Simulation summary

1. amorphous AlON (45.1 at.% Al, 29.7 at.% O and 25.3 at.% N): DFT-r2SCAN (remark: a learned potential made the glass) static dielectric constant 9.50